First-principles data

When monoclinic Au2CuIn3Sn6 (Cm) is calculated with DFT-r2SCAN, the density of states within about 0.4 eV of the Fermi energy is 0.402 states/eV per atom. When hexagonal Ta3C2Si (P63/mmc) (-1% biaxial strain parallel to (0001)) is calculated with DFT-r2SCAN, the density of states within about 0.4 eV of the Fermi energy is 0.426 states/eV per atom, the E_strain is 2.181 meV per atom and the average in-plane stress (tensile positive) is -3.233 GPa. We ran DFT-PBE on tetragonal ordered AlTe0.375Se0.25S0.375 (P4mm) and found that its density of states within about 0.4 eV of the Fermi energy is 0.293 states/eV per atom. When trigonal GaAl2As3 (P-3m1) is calculated with DFT (LDA), the density of states within about 0.4 eV of the Fermi energy is 0.437 states/eV per atom.